{"formula": "Ru₂PtNiBa₂Ge₄", "sg": "P4̄m2", "case": "+0.75% isotropic strain within the (001) plane", "xc": "PET-MAD-S 1.6 (machine-learned potential)", "volume [Å³ per atom]": 21.7}
{"formula": "CuMoNb₂", "sg": "P4/mmm", "xc": "OFR2", "volume [Å³ per atom]": 15.6}